Q: What does r2SCAN meta-GGA give for Li2H4O2BrI (space group #25) (+0.5% uniaxial strain along [001])?
A: The calculated lowest direct band-gap energy E_dir is 4.426 eV.